compound  space group  case  method  highest direction-averaged electron power factor (PF), modelled by a fit to full matrix elements [μW/(cm K²)]
corundum-type diindium trioxide  R-3c, no. 167  carriers: electrons  a model fitted to full electron-phonon transport (PBEsol, on bands fitted to HSE06's)  4.8
rhombohedral tetraaluminium tricarbide  -  carriers: electrons  a model fitted to full electron-phonon transport (PBEsol, on bands fitted to HSE06's)  51